{"compound": "CdIn4P4S", "space_group": "R3m", "system": "Ge substituting for In (site 4 of 4), 1 in 16", "method": "HSE", "substitution energy E_sub [eV]": 1.55}
{"compound": "NiRu2Sc3", "space_group": "#123", "system": "substitutional Mn impurity at the Ni site, 1 in 4", "method": "MACE-MPA-0 (machine-learned potential)", "substitution energy E_sub [eV]": 1.30}
{"compound": "SnPt5P", "space_group": "#123", "system": "substitutional Ir impurity at the Pt site (11-fold site), 1 in 20", "method": "AM05", "remark": "doubtful: it includes the strain energy of another functional's geometry", "substitution energy E_sub [eV]": 0.17}
{"compound": "Fe2RhPd", "space_group": "P4/mmm", "system": "Au substituting for Pd, 1 in 8", "method": "MACE-MPA-0 (machine-learned potential)", "substitution energy E_sub [eV]": 0.39}
{"compound": "Ga3In2Sb5", "space_group": "#22", "system": "substitutional Ge impurity at the Sb site (next to 4 In and 2 Sb), 1 in 15", "method": "PET-MAD-S 1.6 (machine-learned potential)", "substitution energy E_sub [eV]": 0.38}
{"compound": "SnZrS2Se2", "space_group": "#164", "system": "substitutional Al impurity at the Sn site, 1 in 4", "method": "DFT-LDA", "remark": "doubtful", "substitution energy E_sub [eV]": -0.96}
{"compound": "TaCr3Cu2S8", "space_group": "#10", "system": "substitutional Al impurity at the Cr site (site 2 of 2), 1 in 6", "method": "r²SCAN", "remark": "not the ground state; doubtful: it includes the strain energy of another functional's geometry", "substitution energy E_sub [eV]": -0.22}
{"compound": "AlY3C3", "space_group": "#51", "system": "substitutional B impurity at the C site (next to 1 Al), 1 in 12", "method": "MACE-MPA-0 (machine-learned potential)", "substitution energy E_sub [eV]": 1.07}